Calculated properties

At the DFT-LDA level, rhombohedral Rh₃Te₂ [R32, no. 155] shows an energy of formation of -0.02 eV/atom.
According to PET-OMat-S (machine-learned potential), ScMnC2 [P4/nmm] has an energy of formation of -0.34 eV/atom.
According to DFT (r2SCAN), monoclinic Hg₆S₃SeTe₂ [Cm, no. 8] (remark: doubtful: it includes the strain energy of another functional's geometry) has an energy of formation of -0.17 eV/atom.
At the DFT (r2SCAN) level, trigonal MgBAsO₅ [P3₁21, no. 152] shows an energy of formation of -2.13 eV/atom.
According to PET-MAD-S 1.6 (machine-learned potential), cubic Pt₆Sc₂B [Fm3̄m, no. 225] has an energy of formation of -1.04 eV/atom.
According to optB86b-vdW, orthorhombic SnPb₃S₂Se₂ [Pmm2, no. 25] has an energy of formation of -0.61 eV/atom.
At the RPA@r2SCAN level, rhombohedral ZrCaN₂ [R3̄m, no. 166] shows an energy of formation of -1.65 eV/atom.
At the DFT (PBEsol) level, tetragonal Cu₄MnS₅ [I4̄, no. 82] shows an energy of formation of -0.34 eV/atom.
At the SCAN+rVV10 level, tetragonal K₂Ca₂SbBi [P4mm, no. 99] shows an energy of formation of -0.84 eV/atom.
At the DFT (PBEsol) level, tetragonal Ag₅FBr₄ [I4/mmm, no. 139] shows an energy of formation of -0.44 eV/atom.
At the BEEF-vdW level, tetragonal SnZn₄Cu₅ [P4/mmm, no. 123] (remark: doubtful: it includes the strain energy of another functional's geometry) shows an energy of formation of 0.01 eV/atom.
At the PET-MAD-S 1.6 (machine-learned potential) level, hexagonal In₂Pd₆Sc [P6̄2m, no. 189] shows an energy of formation of -0.58 eV/atom.